Computed values

the transition state of the gas-phase silylation Ir(acac)(cod) + SiHCl3 → Ir(SiCl3)(cod) + Hacac, singlet path, step 1 of 2; Hacac: acetylacetone (enol), acac: acetylacetonate, cod: 1,5-cyclooctadiene | ωB97X-D3(BJ) | scissile Ir–O bond distance: 2.05 Å | MBO of the Ir–O bond that breaks in the reaction: 0.83 | scissile H–Si bond distance: 1.49 Å | MBO of the H–Si bond that breaks in the reaction: 0.80 | Ir-Si internuclear distance for the bond formed in going from reactants to products: 2.95 Å | Ir–Si Mayer BO (bond made in the reaction): 0.18